DFT results

Q: What does r2SCAN+rVV10 give for AlTiSe$_3$ (space group Pnma)?
A: The heat of formation is -1.18 eV atom⁻¹.

Task: estimate the r2SCAN+rVV10 result for the (111) surface of BaTi2Te4 (space group P2/m).
Answer: ionization potential (IP) 4.18 eV

Q: What does r2SCAN give for In$_2$WN$_2$ (space group Pmm2)?
A: The crystallographic density D$_x$ is 9.49 g/cm^3, the cohesive energy per atom is 4.72 eV atom⁻¹ and the electronic DOS g(E$_F$) is 0.19 per eV per atom.

Task: estimate the r2SCAN result for Ti$_2$Ru$_2$Si (space group R$\bar{3}$m).
Answer: magnetization M 0.00 μB/atom

Task: estimate the r2SCAN result for Y$_2$CuHfO$_6$ (space group C2/c).
Answer: heat of formation -3.20 eV atom⁻¹

Task: estimate the PBEsol result for the (120) surface of Zr3CoC3 (space group Pmmm).
Answer: work function 3.92 eV

Q: What does r2SCAN give for Ti$_4$Mn$_2$N (space group Fd$\bar{3}$m)?
A: The maximum local moment m$_{max}$ is 2.80 μ_B, the spontaneous magnetization is 0.32 T, the spin polarization ratio at the Fermi energy (absolute value) is 1 % and the energy advantage of parallel spin alignment over the best alternative arrangement is 71 meV per magnetic atom.

Q: What does r2SCAN+rVV10 give for Ru$_2$P$_2$Se (space group P2$_1$/c)?
A: The maximum local moment m$_{max}$ is 0.17 μ_B, the spontaneous magnetization is 0.00 T and the energy advantage of parallel spin alignment over the best alternative arrangement is -3 meV per magnetic atom.